compound; space group; system; method; remark; result
otherwise H-terminated 4H-SiC(11-20); -; "reaction C3H8(g) → CH(CH3)2* + H* (dissociative adsorption; CH(CH3)2 goes to the Si atom and H to the C atom) at two bonded surface atoms (bare Si and bare C), 1.07 nm² simulation cell"; transition-state theory on HSE06-D3(BJ)//r2SCAN+rVV10; "r2SCAN+rVV10 missed its lab check on barriers; a lower path may exist"; "log10 of the rate constant of crossing the barrier in s⁻¹ (from the adsorbed state, 1100 °C) 8.7; log10 of the rate constant of crossing the barrier in s⁻¹ (from the adsorbed state, 1350 °C) 9.4; log10 of the rate constant of crossing the barrier in s⁻¹ (from the adsorbed state, 1600 °C) 9.9"
clean (100)-oriented TiN surface; -; "reaction MoCl5 → MoCl4* + Cl* at a full inhibitor layer of hexafluoroacetylacetone (enol) (bound by Hhfac → C5HO2F6* + ½ H2; 2.8 per nm²), surface cell area 1.78 nm², p = 10 Pa"; transition-state theory on r2SCAN+rVV10; "not checked against measurements; an unconfirmed saddle; the adsorbed precursor is ionized, so this holds only at about one per cell; with estimated vibrations"; "Arrhenius activation energy of the reaction from the adsorbed state (400 °C) 0.80 eV; log10 of the prefactor of the reaction from the adsorbed state in s⁻¹ (400 °C) 10.8; log10 of the rate constant of the reaction from the adsorbed state in s⁻¹ (400 °C) 4.8; log10 of the forward rate per site in s⁻¹, ignoring the reverse reaction (400 °C) -2.9"
amorphous In-Ga-Zn oxide (In:Ga:Zn = 10:1:1); -; "O atom (bonded to 3 In and 1 Ga; 3.75 Å from the defect) at interstitial H (charge +1; as a hydroxyl; nearest metals In at 2.6 Å, In at 2.6 Å, In at 3.0 Å, In at 3.1 Å and In at 3.2 Å)"; LAK on r2SCAN geometries; "such values missed their lab check; a learned potential made the glass; includes a lasting rearrangement of the glass"; quadrupole coupling C_Q of ¹⁷O 1.58 MHz
(2×2) oxygen-covered Ru(0001) surface at 1/4 monolayer coverage in hcp sites; -; reaction Hf(NMe2)4 → Hf(NMe2)3* + NMe2* (dissociative adsorption), 1.01 nm² simulation cell; rev-vdW-DF2//r2SCAN+rVV10; not checked against measurements; "adsorption energy before reaction (negative if bound) -2.64 eV; reaction energy (from the separated reactants to the product) -2.51 eV; reaction energy (from the separated reactants to the product, at the best site found) -2.95 eV"
anatase TiO2 with 1 S for O in 8 formula units; -; stress-free, space group P1, the ideal anatase cell's axes a ≤ b; r2SCAN+rVV10; "not checked against measurements; functionals give different space groups; the cell is polar, so this may be a frozen ferroelectric's response; includes local shifts around the defects"; ionic polarization from formal charges 13.9 μC/cm²
homogeneous gas-phase protolytic reaction between MoCl4 and CH3OH producing Mo(CH3O)Cl3 and HCl; -; -; transition-state theory with Eckart tunneling on CCSD(T)//ωB97X-D3(BJ); "the same calculation in ωB97M-V missed its lab check on rates; its basis overbinds saddles with such heavy atoms, so the barrier is probably too low"; "log10 of the rate constant in cm³ molecule⁻¹ s⁻¹ (100 °C, high-pressure limit) -13.4; log10 of the rate constant in cm³ molecule⁻¹ s⁻¹ (200 °C, high-pressure limit) -13.4; log10 of the rate constant in cm³ molecule⁻¹ s⁻¹ (300 °C, high-pressure limit) -13.3; log10 of the rate constant in cm³ molecule⁻¹ s⁻¹ (400 °C, high-pressure limit) -13.3"
the gas-phase dissociative electron attachment e⁻ + SiH3(OSiMe3) → SiH2(OSiMe3) + H⁻; -; -; PBE0-D3(BJ)//ωB97X-D3(BJ); not checked against measurements; thermochemical threshold energy at 0 K 3.14 eV
an extra Mg atom in amorphous LaAlO3; -; charge +2, Fermi level at mid-gap, mean over cells' lowest sites; PBEsol on r2SCAN geometries; "not checked against measurements; a learned potential made the glass"; "solution energy (against bulk Mg) -2.68 eV; solution energy (against a free Mg atom) -4.39 eV"
Ta (bcc)/Rh (fcc) heterojunction with (110)/(111) interface planes; -; layers listed bottom to top, 9:11 commensurate supercell, up to 0.3% strain, close-packed directions misaligned by 5° between successive crystals; r2SCAN meta-GGA; an idealized interface; "interlayer spacing (between the lower Ta and the upper Rh) 2.21 Å; shortest Ta-Rh distance (between the lower Ta and the upper Rh) 2.58 Å"
amorphous 2:1:1 indium-gallium-zinc oxide; -; "In atom (bonded to 6 O; 3.39 Å from the defect) at interstitial H (charge -1; as a hydroxyl; nearest metals In at 2.7 Å, In at 2.8 Å, In at 2.9 Å, Ga at 2.9 Å and Ga at 2.9 Å)"; r2SCAN meta-GGA; "such values missed their lab check, which had only other elements; a learned potential made the glass; metals trap two of the electrons, and in HSE06 such forms are almost never as stable as charge +1; includes a lasting rearrangement of the glass; the sign means little, as η is near 1"; "quadrupole coupling C_Q of ¹¹⁵In -154 MHz; field-gradient asymmetry η 0.99"
AlIr; No. 221; randomly placed F atoms on Ir sites, 2.8 defects per 100 lattice sites, i.e. 6% of the Ir sublattice; r2SCAN on PBEsol geometries; many defects may have changed form on relaxing; "rough share of the projected density of states at the Fermi level (on Ir) 94 %; rough share of the projected density of states at the Fermi level (on Al) 4 %; rough share of the projected density of states at the Fermi level (on F) 2 %"
SiH2Br2 adsorbed on Si-terminated NbSi2(10-12); -; -; r2SCAN+rVV10//rev-vdW-DF2; "the same calculation in rev-vdW-DF2 missed its lab check on binding energies; some starts fell apart, so it may be short-lived"; "harmonic free energy of adsorption at 10 Pa (200 °C) 0.22 eV; harmonic free energy of adsorption at 10 Pa (300 °C) 0.48 eV; harmonic free energy of adsorption at 10 Pa (400 °C) 0.74 eV"
hydrogen-covered silicon (001)-2×1 surface with a single subsurface antimony atom immediately under the reacting site; -; reaction H* + H* → H2(g) (recombinative desorption) at the two atoms of one dimer (Si-H and Si-H), 2.36 nm² simulation cell; rev-vdW-DF2//r2SCAN+rVV10; "r2SCAN+rVV10 missed its lab check on barriers; its electronic state is in doubt"; "activation barrier 2.09 eV; reverse barrier (from the adsorbed products) 1.02 eV"
Si-terminated (10-11) slab of hexagonal MoSi2 with adsorbed cyclic CH(SiH3)CHCHCHCH; -; -; r2SCAN+rVV10//rev-vdW-DF2; the same calculation in rev-vdW-DF2 missed its lab check on binding energies; "harmonic free energy of adsorption at 10 Pa (200 °C) 0.02 eV; harmonic free energy of adsorption at 10 Pa (300 °C) 0.30 eV; harmonic free energy of adsorption at 10 Pa (400 °C) 0.57 eV"
ordinary Al–O bond in the vicinity of the interface of amorphous Al2O3 on amorphous In3GaZn2O8; -; 2.8 Å into the amorphous Al2O3 from interface 2, total charge 0, reaction: Al-O + H2 → Al-H + H-O; RPBE; "one path at one site in one model; the products have a lower arrangement; not checked against measurements"; energy of the final state relative to the neutral site alone and H2 in the gas 2.52 eV
Si(CH3)3(OH)* → Si(CH3)3* + OH* on Mo(110); -; -; r2SCAN+rVV10//rev-vdW-DF2; not checked against measurements; reaction energy (each species adsorbed separately) -0.88 eV
isolated neutral N–Pd diatomic system; -; lowest state found, a positive value means Pd is the positive end of the dipole; scalar-relativistic r2SCAN; -; dipole moment (1.6 Å apart) 2.43 D
polar orthorhombic (Pca21) Hf0.5Zr0.5O2 with Lu on 12.5% of the cation sites and compensating vacancies on 3.12% of the O sites; -; stress-free, one quasi-random Hf14Zr14Lu4O62 cell, uniform polarization reversal through the tetragonal structure; DFT (PBEsol); not checked against measurements; "switching barrier 26.1 meV per formula unit; energy of the reversed state relative to the start, with the dopants left in place 24.2 meV per formula unit; spontaneous polarization (half the charge switched along c) 38.1 μC/cm²"
glassy Ga2O3; -; Ga atom (bonded to 4 O at 1.83 to 1.87 Å) (the highest in coupling of 3 such), pristine structure from quench run 4; HSE06 on r2SCAN geometries; "such values missed their lab check; a learned potential made the glass"; quadrupole coupling C_Q of ⁷¹Ga 31.9 MHz
the gas-phase reaction La(SMe)3 → La(SMe)2 + SMe; -; -; a collision-limit estimate on ωB97M-V//PBE0-D3(BJ); not checked against measurements; "log10 of an upper bound on the high-pressure rate constant in s⁻¹ (200 °C) -22.8; log10 of an upper bound on the high-pressure rate constant in s⁻¹ (300 °C) -15.4; log10 of an upper bound on the high-pressure rate constant in s⁻¹ (400 °C) -10.2"
amorphous SiO2 film surface with an areal OH density of 4.1/nm²; -; "reaction O-H* + MoCl5 → O-MoCl4* + HCl at a full inhibitor layer of methanesulfonic acid (bound by MeSO3H + OH* → CH3SO3* + H2O; 3.4 per nm²), surface cell area 1.45 nm², p = 10 Pa"; transition-state theory on r2SCAN+rVV10; "not checked against measurements; a higher saddle may lie on the way; one patch of a glass that a learned potential made; the slab has a lower form; with estimated vibrations"; "log10 of the prefactor of the reaction from the adsorbed state in s⁻¹ (400 °C) 13.2; log10 of the rate constant of the reaction from the adsorbed state in s⁻¹ (400 °C) -7.1"
near-interface O vacancy with 2 N substituting for 2 adjacent O in model 2 of a-SiO2 on a-InGaZnO4; -; 2.3 Å into the a-InGaZnO4 from interface 1; HSE06 hybrid DFT; "one site in one model; the glass itself may hold the carrier; a nearby site is lower; a lower state of another sort isn't counted; the defect moves or rebonds away from this site; includes a wider rearrangement of the stack; an unsure charge correction; its depth differs with its charge; this method missed its lab check"; transition level above valence band of amorphous InGaZnO4 (+4/0) 2.21 eV
pristine tungsten (110) substrate; -; "surface W atom (bonded to 10 W, and to C of the adsorbate; level with the adsorbate-free surface's top heavy atom; one of 3 alike) beside intact adsorbed CO, 0.88 nm⁻² coverage"; r2SCAN+rVV10; -; "shortest bond length W-W 2.67 Å; longest bond length W-W 3.18 Å; bond length W-C (to the adsorbate) 2.70 Å"
Ta_Mo + H adatom pair in a suspended 2H-MoS2 monolayer; -; -; HSE06 hybrid DFT; "the same atoms are lower as another defect; not checked against measurements"; binding energy (positive if they attract) (between neutral defects) 1.60 eV
isolated Ti adatom on C49-type TiSi2(021) with Si termination; -; bulk-truncated surface; r2SCAN meta-GGA; "not checked against measurements; uses lower magnetic states in which it wasn't relaxed; another, rearranged cut of this plane is lower; this ideal face wouldn't be stable in equilibrium"; effective formation energy (against the bulk, stoichiometric crystal at 300 °C) 1.45 eV
otherwise uncovered (110) surface of GaSb; -; reaction CH3* → CH3(g) (desorption of a radical) at a surface Ga atom, an adjacent Sb free of adsorbates, cell area 1.58 nm²; r2SCAN+rVV10; not checked against measurements; desorption energy 1.50 eV
cubic AsB; No. 216; Cu at an interstitial site, 1×10²⁰ cm⁻³ of defects in the +1 charge state, neglecting phonon-carrier scattering; PBEsol (partly with r2SCAN force constants) + T-matrix and Boltzmann transport; the same calculation in r2SCAN missed its lab check on dopants that give free carriers; "mean phonon-defect scattering rate from the force-constant change alone (1.5 THz) 0.10 ns⁻¹; mean phonon-defect scattering rate from the force-constant change alone (2 THz) 0.38 ns⁻¹; mean phonon-defect scattering rate from the force-constant change alone (3 THz) 3.0 ns⁻¹; mean phonon-defect scattering rate from the force-constant change alone (4 THz) 23 ns⁻¹; mean phonon-defect scattering rate from the force-constant change alone (6 THz) 43 ns⁻¹; mean phonon-defect scattering rate from the force-constant change alone (8 THz) 59 ns⁻¹"
isolated neutral Ca–W diatomic system; -; lowest state identified, atoms colliding head-on, vs. initial relative kinetic energy; scalar-relativistic r2SCAN; not checked against measurements; "distance of closest approach (at 300 eV) 0.842 Å; distance of closest approach (at 1000 eV) 0.611 Å; distance of closest approach (at 3000 eV) 0.4351 Å"
EtSH adsorbed on Si(100)-(2×1), with one F on each dimer atom; -; coverage 0.85 × 10¹⁴ cm⁻², molecular state; r2SCAN+rVV10; -; "net Bader charge on the adsorbate 0.10 e; vacuum level shift on adsorption -0.76 eV"
SiH adsorbed on Ir(211); -; -; rev-vdW-DF2; -; "net Bader charge on the adsorbate 0.89 e; work function change on adsorption (one adsorbate per 1.09 nm²) -0.08 eV; highest harmonic wavenumber of the adsorbate 2117 cm-1"
bare (101)-oriented anatase TiO2 substrate; -; ordered monolayer of the alcohol C4H10O (R-OH → RO* + H*, R = butyl, H* on a surface anion), 2-molecule cell, 5.17 molecules/nm²; optB88-vdW on rev-vdW-DF2 geometries; "not checked against measurements; protons moved, so the layer isn't quite the equation's product"; reaction energy per molecule (from the uncoated surface and the gas, negative if favourable) -1.37 eV
gaseous tris(ethylcyclopentadienyl)yttrium (Y(EtCp)3); -; "C atom (bonded to 3 H and C; one of 3 alike), gas phase, single molecule"; PBEsol ΔSCF on r2SCAN+rVV10 geometries; its lab check passed, but lacked some of these elements; "core-level C 1s binding energy (from the vacuum level, calibrated to one measured line) 290.38 eV; core-level C 1s binding-energy shift (relative to C bonded to 4 H in gaseous CH4) -0.46 eV"